Compound  Case  Functional  Remark  Result
rearrangement of adsorbed Ta(NH₃)I₂ to adsorbed Ta(NH₂)(HI)I on the N-terminated (101̄1) surface of ε-TaN  -  r²SCAN+rVV10//rev-vdW-DF2  this method puts whole depositions too far uphill  reaction energy (each species adsorbed separately) 1.50 eV
the reaction Al(CH3CH(CH2)CH3)2(acac)* → Al(CH3CH(CH2)CH3)(acac)* + CH3CH(CH2)CH3* on Al/Sc-terminated Al3Sc(111)  acac: acetylacetonate  rev-vdW-DF2  this method puts whole depositions too far uphill  reaction energy (each species adsorbed separately) -0.30 eV
bare Ru(0001)  reaction Ru(EtCp)(NC4H4) → Ru(EtCp)* + NC4H4* (Ru(EtCp)(NC4H4) = (ethylcyclopentadienyl)(pyrrolyl)ruthenium) at a full inhibitor layer of (dimethylamino)trimethylsilane (bound by SiMe3(NMe2) → SiC5H14N* + ½ H2; 1.9 per nm²), less one molecule per cell,, 1.57 nm² cell  rev-vdW-DF2//r²SCAN+rVV10  not checked against measurements  reaction energy (from the separated reactants to the adsorbed products) -1.96 eV
reaction Rh(CH2CHCHCH2)(Cp)* → Rh(cyclo[CCHCHCHCH])(CH2CHCHCH2)* + H* on Rh(211)  -  RPBE//rev-vdW-DF2  this method puts whole depositions too far uphill  reaction energy (each species adsorbed separately) -1.02 eV